Computed values

* amorphous SiO2 with 1.4 free OH per nm², etch step (*O)3Si(OH) + HF(g) + HF(g) → (*O)2SiF(OH) + *OH + HF(g) (HF breaking the Si-O back bond, with a second HF as the proton's relay), at the Si that starts bonded to O at 1.62, O at 1.63, O at 1.65 and O at 1.66 Å, whose 1.66 Å bond breaks, 1.45 nm² cell: transition-state theory on r2SCAN+rVV10 (remark: this method missed its lab check on barriers; a higher saddle may lie on the way; a lower adsorbed state, with the proton already passed, may exist; one patch of a glass that a learned potential made; one site of one small amorphous model; the surface is metastable, as it has a lower form) log10(k/s⁻¹) for barrier crossing from the adsorbed state at 25 °C -2.6, log10(k/s⁻¹) for barrier crossing from the adsorbed state at 250 °C 4.0, log10(k/s⁻¹) for barrier crossing from the adsorbed state at 600 °C 7.5
* reaction of Co(tmeda)Cl2* with AlI2* to form Co(tmeda)Cl* and AlClI2* on Al/Co-terminated CoAl(110), tmeda: tetramethylethylenediamine: harmonic transition-state theory on RPBE//rev-vdW-DF2 (remark: an adsorbate has partly split; the barrier may be far too high, as the path may not begin at the reactant's lowest pose; further bonds break past the saddle) log10 of the reverse rate constant in s⁻¹ at 300 °C, per site at unit coverages -6.8
* a-Al2O3 (7.2 OH/nm²), reaction MoOF4 → MoOF3* + F* at a full inhibitor layer of acetylacetone (enol) (bound by Hacac + OH* → C5H7O2* + H2O; 3.6 per nm²), less one molecule per cell,, 1.11 nm² cell: r2SCAN+rVV10 (remark: not checked against measurements; from a constrained structure, not a true saddle; one patch of a glass that a learned potential made; the slab has a lower form; the true top may be higher) TS energy relative to separated reactants -0.97 eV, E_TS − E_IS, with the adsorbed state as initial state (IS) 0.32 eV, transition-state destabilization by the inhibitor (positive if raised), inhibited minus uninhibited surface at their respective best sites -0.28 eV
* amorphous InGaZnO4 (cooled at 3 K/ps), Ga atom (bonded to 4 O; 2.31 Å from the defect) at interstitial H (charge +1; as a hydroxyl; nearest metals Ga at 2.3 Å, Ga at 2.6 Å, In at 2.8 Å, In at 3.1 Å and In at 3.1 Å): r2SCAN (remark: such values missed their lab check; a learned potential made the glass) ⁷¹Ga quadrupolar coupling constant C_Q -22.6 MHz, EFG tensor asymmetry 0.11
* Cu(111) (clean surface), reaction HfCp2Me2 → Hf(C5H5)2Me* + Me* (HfCp2Me2 = bis(cyclopentadienyl)dimethylhafnium), 0.88 nm² cell, gas at 10 Pa: transition-state theory on r2SCAN+rVV10 (remark: this method missed its lab check on sticking probabilities; a lower path may exist; the product can fall back, so it assumes a further step that takes 1 s; with estimated vibrations) log₁₀ of the net reaction rate per surface site (s⁻¹) at 150 °C, side reactions ignored -3.2, log₁₀ of the net reaction rate per surface site (s⁻¹) at 250 °C, side reactions ignored -5.3, log₁₀ of the net reaction rate per surface site (s⁻¹) at 350 °C, side reactions ignored -6.8, log₁₀ of the net reaction rate per surface site (s⁻¹) at 450 °C, side reactions ignored -7.8
* dissociation of AlCl2 into AlCl and Cl in the gas phase: CCSD(T)//ωB97X-D3(BJ) (remark: not checked against measurements) bond dissociation energy at 0 K 2.95 eV
* fluorine-on-oxygen substitutional defect in amorphous indium-gallium-zinc oxide (In:Ga:Zn molar ratio of 5:1:6), at an O site originally bonded to Zn at 2.02 Å, In at 2.14 Å, Zn at 2.24 Å, In at 2.36 Å, Fermi level at the conduction band minimum, against ½F2 and ½O2: DD-PBE0 (remark: a learned potential made the glass; not checked against measurements; one site in one model; the ion has left its site, so it's more like an interstitial near a neutral vacancy) E^f (q = -1) -0.28 eV
* Ru on Ta's site in amorphous Ta50Si20N30, mean over sites: r2SCAN (remark: not checked against measurements; a learned potential made the glass; sites were chosen for an easy hop of the host's atom) binding energy to a neighboring Ta vacancy (positive = attractive) -0.07 eV, ΔE‡ for the hop into a neighboring Ta vacancy 1.35 eV, vacancy-assisted diffusion activation energy measured from the Ta self-diffusion value (difference of migration barriers, less the binding to the vacancy) -0.33 eV
* B1 ScN: optB88-vdW//rev-vdW-DF2 (remark: not checked against measurements) E_f -2.17 eV atom⁻¹ [expt.: formation enthalpy -284.5 kJ/mol (single crystal, 298 K)]
* Ir(111)-(2×2)-O (θ = 1/4, fcc sites), C atom (bonded to O and 2 C) of intact adsorbed hexafluoroacetylacetone (enol), coverage 0.98 per nm²: PBEsol ΔSCF on r2SCAN+rVV10 geometries (remark: its lab check passed, but had no case like this; a bond of the surface opens) C 1s binding energy (referenced to the Fermi level, calibrated to one measured line) 285.47 eV
* bare Mo(110) slab, N atom (bonded to 2 H and C, and to Mo of the surface) of intact adsorbed aniline, coverage 0.89 per nm²: RPBE ΔSCF on r2SCAN+rVV10 geometries (remark: its lab check passed, but had no case like this) N 1s binding energy (referenced to the Fermi level, calibrated to one measured line) 400.48 eV
* m-HfO2, interstitial oxygen, in its lowest form at each charge: HSE06 (remark: the supercell may bias an open shell's anisotropy; not checked against measurements) shift of the defect formation energy on -1.5% hydrostatic volume change, q = +1, Fermi level pinned at the valence band maximum 137 meV, shift of the defect formation energy on +1.5% hydrostatic volume change, q = +1, Fermi level pinned at the valence band maximum -129 meV, change in defect formation energy at -2% biaxial strain in the (001) plane for charge state +1, with the Fermi level at the VBM 42 meV, change in defect formation energy at +2% biaxial strain in the (001) plane for charge state +1, with the Fermi level at the VBM -69 meV, formation energy relative to the unstrained crystal at -1% strain under [100] uniaxial stress, charge +1, Fermi energy at the valence band edge 19 meV, formation energy relative to the unstrained crystal at +1% strain under [100] uniaxial stress, charge +1, Fermi energy at the valence band edge -15 meV
* cubic zincblende AlN having O on 6.25% of its anion sites and compensating vacancies on 2.08% of its cation sites, stress-free, Al47N45O3 cell: PBEsol (remark: the same calculation in HSE06 missed its lab check) calculated band gap E_g (counting any defect levels) 2.18 eV
* Cl2/GaN(10-10), clean surface, coverage 1.01 per nm², reacted: split into Cl (on N) and Cl (on Ga), 1 Cl-Cl bond opened: rev-vdW-DF2//r2SCAN+rVV10 (remark: not checked against measurements; other products may be lower) reactive chemisorption energy, gas-phase reference (negative = exothermic) -2.93 eV
* Y-doped t-ZrO2 (P42/nmc, 12.5% cation substitution, 3.12% of O sites vacant for charge compensation, dopants filling successive cation planes normal to the polar-phase c axis), stress-free, Zr28Y4O62 cell: r2SCAN+rVV10 (remark: this method missed its lab check; the tetragonal cell is distorted, and is tetragonal only on average; the cell is held, and may deform if free; the atoms moved further after the cell was relaxed, which leaves some stress) ε_r^S (static, mean) 32.8, smallest principal component of the clamped static dielectric tensor 30.4, intermediate principal static dielectric constant at constant strain 33.8, largest principal static relative permittivity ε^S 34.2
* AlN(0001) surface with 75% of the surface Al sites terminated by OH and 25% by H2O, band of the scissor of OH2 bonded to Al (the lower in wavenumber of 2 such; 2 modes per cell), 1.0 nm² cell: rev-vdW-DF2 (remark: the slab has an unscreened polarization field) mean harmonic wavenumber weighted by IR intensity 1496 1/cm